{"compound": "K₄AgAuBi₂", "space_group": "C2/m, #12", "method": "GGA-PBE", "volume [A^3/atom]": 37}
{"compound": "TaWN2", "space_group": "Pmm2", "system": "Pmm2 order with 50% unlike pairs", "method": "PET-MAD-S 1.6 (machine-learned potential)", "volume [A^3/atom]": 10}
{"compound": "CSi₃O₈", "space_group": "C2, #5", "method": "MACE-MPA-0+D3(BJ) (machine-learned potential)", "volume [A^3/atom]": 12}
{"compound": "TaMoN2", "space_group": "Pmm2", "method": "GGA-PBE", "theoretical density [g/cm3]": 11.96, "average nearest-neighbor distance ⟨dNN⟩ [Å]": 2.204, "lattice constant a [Å]": 2.874, "cell parameter along the b axis [Å]": 2.916, "c [Å]": 5.051, "avg. NN distance at the Mo site (6 neighbors) [Å]": 2.222}
{"compound": "ScGaAl2O6", "space_group": "R3", "method": "MACE-MPA-0+D3(BJ) (machine-learned potential)", "volume [A^3/atom]": 10}
{"compound": "AuAlMo₂O₈", "space_group": "P2, #3", "method": "GGA-PBE", "remark": "doubtful", "average ε∞": 13.17}
{"compound": "ordered In₀.₇₅Ga₀.₂₅Se", "space_group": "Pm, #6", "method": "r²SCAN+D3(BJ)", "CBM effective mass [mₑ]": 0.13}
{"compound": "SbTaO₄", "space_group": "Pmn2₁, #31", "method": "SevenNet-l3i5 (machine-learned potential)", "lowest q = 0 optical phonon frequency ν_opt (minus sign if imaginary) [cm-1]": -63.17}
{"compound": "Hf3Nb3Al2C4", "space_group": "P-3m1", "system": "-0.75% uniaxial strain along [0001]", "method": "PET-MAD-S 1.6 (machine-learned potential)", "volume [A^3/atom]": 14}
{"compound": "WZr₂SnS₈", "space_group": "C2/m, #12", "method": "TPSS", "remark": "doubtful: it includes the strain energy of another functional's geometry", "formation energy per atom [eV per atom]": -1.0}
{"compound": "ZnCdSSe", "space_group": "Pm", "system": "+2% uniaxial strain along [010], other dimensions held", "method": "GLLB-SC", "harmonic mean of the directional hole effective masses [mₑ]": 0.328}
{"compound": "AuAlNBr", "space_group": "R3m, #160", "method": "PBE+D3(BJ)", "near-Fermi-level density of states (DOS, window half-width ≈ 0.2 eV) [states/eV per atom]": 0.456, "avg. Fermi velocity vF [10⁵ m/s]": 2.900}
{"compound": "ordered Sn₁.₅Ge₁.₅N₄", "space_group": "R-3m, #166", "method": "GGA-PBE", "remark": "without LO-TO splitting", "top zone-centre optical mode [cm-1]": 721}
{"compound": "TiW3", "space_group": "Ama2", "method": "r2SCAN meta-GGA", "theoretical density [g/cm3]": 15.39, "average nearest-neighbor distance ⟨dNN⟩ [Å]": 2.595, "lattice constant a [Å]": 5.091, "cell parameter along the b axis [Å]": 7.137, "c [Å]": 7.119, "avg. NN distance at the Ti site (14 neighbors) [Å]": 2.939}
{"compound": "Chevrel-phase Mo₆PbS₈", "method": "GGA-PBE", "remark": "doubtful: the average over energy may be far from the value at the Fermi level itself, and can even change the other way", "near-Fermi-level density of states (DOS, window half-width ≈ 0.4 eV) [states/eV per atom]": 0.497}
{"compound": "Ni2SSe", "space_group": "P-6m2", "system": "at 3 GPa", "method": "SCAN", "near-Fermi-level density of states (DOS, window half-width ≈ 0.2 eV) [states/eV per atom]": 0.584, "avg. Fermi velocity vF [10⁵ m/s]": 3.887}